First-principles data

Sc3Zn4Al2 (C2/m), (010) surface, 4.3 Å film | r²SCAN (remark: doubtful: the cells may differ in a second way, such as a distortion that only some of them made, so their differences needn't come from the stated change) | shortest interatomic contact 2.562 Å
InYSe3 (P21/m) | HSE06 | shortest interatomic contact 2.525 Å
Hf2Sc2N3 (C2/m) | r²SCAN | shortest interatomic contact 2.192 Å
UBaTe4 (C2/m) | PBEsol | shortest interatomic contact 2.809 Å
Sr2LuNbO6 (P21/c) | HSE06 | shortest interatomic contact 1.985 Å
HgAg2SiSeTe3 (Cm) | HSE06 | shortest interatomic contact 2.261 Å
FeF2 (C2/m) | PBEsol (remark: not the ground state) | shortest interatomic contact 2.005 Å
In5N2AsSb2 (Cm) | r²SCAN | shortest interatomic contact 2.172 Å
HfZrN2 (C2/m) | r²SCAN | shortest interatomic contact 2.250 Å
In3Mg8 (C2/m) | r²SCAN | shortest interatomic contact 3.080 Å
Ni5Pd2Pt2 (C2/m) | PBEsol | shortest interatomic contact 2.499 Å
Sr3V2O8 (C2) | PBEsol | shortest interatomic contact 1.694 Å
monoclinic RuP4 | HSE06 | shortest interatomic contact 2.167 Å
Co2Mn5 (C2/c) | PBEsol | shortest interatomic contact 2.349 Å
GaIn3NAs3 (Cm) | r²SCAN | shortest interatomic contact 1.984 Å
monoclinic ZrO2 (P21/c) | HSE06 | shortest interatomic contact 2.046 Å
OsSrO3 (C2/m) | r²SCAN | shortest interatomic contact 1.862 Å
Pd8PtAs2 (C2/m) | r²SCAN | shortest interatomic contact 2.403 Å
MoWLa2C3 (Cm) | r²SCAN | shortest interatomic contact 2.044 Å
Y6AuAg5 (P2/m) | r²SCAN | shortest interatomic contact 3.091 Å
Sn3AuNi (P21/c) | r²SCAN | shortest interatomic contact 2.539 Å
double perovskite MnCoLa2O6 (P21/c) | HSE06 | shortest interatomic contact 1.898 Å
InAg4Au (C2/m) | r²SCAN | shortest interatomic contact 2.867 Å
MoW4Ta2 (Cm) | r²SCAN | shortest interatomic contact 2.747 Å